DFT results

| compound | space group | case | theory | remark | result |
|---|---|---|---|---|---|
| MoAl2 | No. 63 | Al_Mo[0], 36-atom cell | HISS | - | DOS within ~0.4 eV of EF 0.104 states/eV per atom |
| Ag2HgBr2I2 | C2 | Cu substituting for Ag (site 1 of 2), 1 in 10 | LDA | - | substitution energy 0.05 eV |
| SrCaTa2N2O4 | No. 6 | - | MACE-MPA-0 (machine-learned potential) | - | volume 13.4 Å^3/atom |
| MgAg3In3 | - | slab model of the (0001) surface, about 11 Å thick (on the ordered crystal's own axes), with Tl for the outermost In | TM | doubtful | work function φ 3.87 eV |